Simulation summary

| compound | space group | system | functional | remark | result | experimental value |
|---|---|---|---|---|---|---|
| CoNiAl2 | P2/m | +0.75% biaxial strain in the (010) plane | DFT-PBEsol | - | electronic DOS in a window of about ±0.2 eV centered on the Fermi energy 0.719 states/eV per atom; mean Fermi velocity ⟨v_F⟩ 3.326 10⁵ m/s; spin polarisation in the vicinity of the Fermi level -34.86 %; highest spin moment of any atom 0.655 μB; ΔE vs. the undeformed cell 1.222 meV atom⁻¹; average in-plane normal stress (+ tensile, − compressive) 2.127 GPa | - |
| rhombohedral iron cobalt oxide FeCoO2 | R-3m | - | DFT-PBEsol | - | crystal density 6.583 g/cm^3; average nearest-neighbor distance 2.102 Å | - |
| GeSiCSn | P3m1 | +1.6% biaxial strain in the (0001) plane | DFT-PBEsol | doubtful: it includes the strain energy of another functional's geometry | ΔE vs. the undeformed cell 16.13 meV atom⁻¹ | - |
| FeAgGe4 | I4/mcm | - | DFT-PBE | - | highest spin moment of any atom 0.610 μB | - |
| hexagonal cesium chromium chloride CsCrCl3 | P6_3/mmc | - | DFT (LDA) | - | electronic DOS in a window of about ±0.2 eV centered on the Fermi energy 0.557 states/eV per atom; spin polarisation in the vicinity of the Fermi level 99.00 %; highest spin moment of any atom 3.288 μB | CsCrCl3 (phase not stated): ordered moment = 3.2 μB (for Cr, neutron diffraction) |
| tetragonal sodium scandium telluride NaScTe2 | I4/mcm | external pressure of 1 GPa | DFT (r2SCAN) | - | volume 30.5 Å^3/atom | - |
| cubic Hg3Bi2 intermetallic | Pn-3m | - | WC | - | electronic DOS in a window of about ±0.2 eV centered on the Fermi energy 0.628 states/eV per atom | - |
| cubic CdF2 | - | at the lattice parameters of CaF2 | TPSS | - | calculated E_gap 3.37 eV | unstrained CdF2 (Fm-3m): band gap = 8.0 eV (approximate) |
| orthorhombic Ga2B2N3As | Pmm2 | external pressure of 2 GPa | GW (G₀W₀@PBE) | - | calculated E_gap 2.16 eV | - |
| orthorhombic CoNi2AgAl4 intermetallic | Pmmm | - | SevenNet-l3i5 (machine-learned potential) | doubtful: it relaxed to a cell whose proportions differ from the given one's by over 8% | frequency of the lowest Γ-point optical mode (negative values denote imaginary frequencies) 61.56 1/cm | - |
| Sc2YGaAs4 | Pmmm | at 5 GPa | RPBE | - | electronic DOS in a window of about ±0.2 eV centered on the Fermi energy 0.196 states/eV per atom | - |
| orthorhombic barium bismuth tantalum oxide Ba2BiTaO6 | Pmm2 | +1.5% (001) biaxial strain | DFT-PBE | - | maximum first-shell Bi–neighbour separation r_max 2.473 Å; lattice strain Δd/d_0 of the (001) planes -2.440 % | - |
| rhombohedral ordered GaTe0.5Se0.5 | R3m | - | MACE-MPA-0+D3(BJ) (machine-learned potential) | without LO-TO splitting | highest optical phonon frequency at Γ 264 1/cm | - |
| WCo3Si8 | Cmmm | - | DFT-PBE | - | volume 13.8 Å^3/atom | - |
| tetragonal lead zirconium titanium oxide Pb2ZrTiO6 | P4mm | - | GW (G₀W₀@PBE) | - | calculated lowest direct band-gap energy E_dir 3.559 eV | - |
| tetragonal Fe2Co3Ni3 intermetallic | P4mm | -1.5% uniaxial strain parallel to [110] | PET-OMat-S (machine-learned potential) | - | ΔE vs. the undeformed cell 1.988 meV atom⁻¹; uniaxial stress (tension positive) -3.983 GPa | - |
| orthorhombic hafnium zirconium titanium selenide HfZrTi2Se8 | C222 | -1.5% (010) biaxial strain | DFT (LDA) | - | calculated E_gap 0.00 eV | - |
| Ga5AlN6 | P3m1 | -1.5% biaxial strain in the (0001) plane | PBE+D3 | - | m_e* 0.21 m_0 | - |
| In2Ga2SSe3 | P3m1 | - | r2SCAN+D3(BJ) | - | calculated lowest direct band-gap energy E_dir 0.823 eV | - |
| rutile MnO2 | - | - | PBE+D3(BJ) | not the ground state | calculated E_gap 0.00 eV | band gap = 0.26 eV (β) |
| trigonal zirconium tungsten carbide ZrWC | P3m1 | - | PET-OMAD-S (machine-learned potential) | without LO-TO splitting | highest optical phonon frequency at Γ 609 1/cm | - |
| tetragonal K2ReF4Cl2 | P4/mmm | external pressure of 4.5 GPa | DFT-PBE | - | spin polarisation in the vicinity of the Fermi level -8.00 %; highest spin moment of any atom 2.175 μB | - |
| monoclinic strontium vanadium bismuth oxide Sr5V2BiO10 | Cm | - | PBE+U | - | volume 15.1 Å^3/atom | - |
| monoclinic silver titanium fluoride Ag5Ti2F13 | C2/m | +0.5% (001) biaxial strain | DFT-PBEsol | - | m_e* 0.89 m_0 | - |